DFT results

Q: What does r2SCAN give for Mg3N2 (P63/mmc) (at 300 K)?
A: The cubic forces at classical thermal displacements percent of harmonic is 16, the four phonon percent of heat carrying phonons scattering is 5 and the tunnelling percent of conductivity is 4.

Task: estimate the r²SCAN+rVV10 result for CdS (cadmium sulfide) (P6₃mc) (at 300 K).
Answer: cubic forces at classical thermal displacements percent of harmonic 24, four phonon percent of heat carrying phonons scattering 37 and tunnelling percent of conductivity 3

Q: What does r2SCAN give for AuScGe (F4̄3m) (at 600 K)?
A: The cubic forces at classical thermal displacements percent of harmonic is 23, the four phonon percent of heat carrying phonons scattering is 15 and the tunnelling percent of conductivity is 2.

Q: What does r2SCAN give for clathrate-I silicon (at 600 K)?
A: The cubic forces at classical thermal displacements percent of harmonic is 21, the four phonon percent of heat carrying phonons scattering is 10 and the tunnelling percent of conductivity is 2.

Task: estimate the r2SCAN result for CuPr₂BaO₅ (P4/mbm) (at 600 K).
Answer: cubic forces at classical thermal displacements percent of harmonic 21, four phonon percent of heat carrying phonons scattering 16 and tunnelling percent of conductivity 29

Q: What does r2SCAN give for bixbyite lanthanum oxide (at 300 K)?
A: The cubic forces at classical thermal displacements percent of harmonic is 15, the four phonon percent of heat carrying phonons scattering is 3 and the tunnelling percent of conductivity is 11.

Q: What does r2SCAN give for CaSrF₄ (P4/mmm) (at 300 K)?
A: The cubic forces at classical thermal displacements percent of harmonic is 20, the four phonon percent of heat carrying phonons scattering is 10 and the tunnelling percent of conductivity is 6.

Task: estimate the r²SCAN+U result for Nb₂Mn₄O₉ (P3̄c1) (at 300 K).
Answer: cubic forces at classical thermal displacements percent of harmonic 17, four phonon percent of heat carrying phonons scattering 8 and tunnelling percent of conductivity 17

Q: What does r2SCAN give for Cd4OF6 (P42/nmc) (at 300 K)?
A: The cubic forces at classical thermal displacements percent of harmonic is 22, the four phonon percent of heat carrying phonons scattering is 10 and the tunnelling percent of conductivity is 18.

Task: estimate the r²SCAN+U result for Co2FeF6 (P42/mnm) (at 300 K).
Answer: cubic forces at classical thermal displacements percent of harmonic 22, four phonon percent of heat carrying phonons scattering 13 and tunnelling percent of conductivity 9

Q: What does r²SCAN+U give for NiMgO₃ (R3̄) (at 600 K)?
A: The cubic forces at classical thermal displacements percent of harmonic is 17, the four phonon percent of heat carrying phonons scattering is 7 and the tunnelling percent of conductivity is 4.

Task: estimate the r2SCAN result for delafossite CuSmO₂ (at 600 K).
Answer: cubic forces at classical thermal displacements percent of harmonic 29, four phonon percent of heat carrying phonons scattering 34 and tunnelling percent of conductivity 4

Q: What does r²SCAN+rVV10 give for Zn₂Ag₂Ba₃P₄ (P3̄m1) (at 300 K)?
A: The cubic forces at classical thermal displacements percent of harmonic is 23, the four phonon percent of heat carrying phonons scattering is 16 and the tunnelling percent of conductivity is 6.

Q: What does r2SCAN give for Hg(OH)F (mercury(II) hydroxide fluoride) (P2₁2₁2₁) (at 300 K)?
A: The cubic forces at classical thermal displacements percent of harmonic is 27, the four phonon percent of heat carrying phonons scattering is 16 and the tunnelling percent of conductivity is 12.

Q: What does r²SCAN+rVV10 give for BiAu₂Cs₄Sb (Amm2) (at 300 K)?
A: The cubic forces at classical thermal displacements percent of harmonic is 30, the four phonon percent of heat carrying phonons scattering is 17 and the tunnelling percent of conductivity is 22.

Task: estimate the r2SCAN result for Li₁₂Na₃RbSi₄O₁₆ (I4/m) (at 600 K).
Answer: cubic forces at classical thermal displacements percent of harmonic 23, four phonon percent of heat carrying phonons scattering 22 and tunnelling percent of conductivity 49